First-principles data

formula	system	method	remark	²⁷Al principal hyperfine constant A_ii (smallest in magnitude) [MHz]	intermediate-magnitude principal component of A(²⁷Al) [MHz]	largest-magnitude principal value of the ²⁷Al hyperfine tensor [MHz]
sapphire (Al2O3)	O_{i} defect, charge -1, spin 1/2, about C2 symmetry, nucleus: Al with 6 O at 1.84 to 2.06 Å, 1.84 Å from the atom with the most spin, mean of 2 alike	HSE	this charge is never the stable one; the isotropic part lacks core polarization	-11.2	-13.2	-13.8
wurtzite AlN	(V_{N} + V_{Al}) complex, charge +1, spin 1/2, about C1 symmetry, nucleus: Al with 4 N at 1.88 to 1.90 Å, 4.62 Å from the atom with the most spin	HSE	the isotropic part lacks core polarization	4.23	4.25	7.30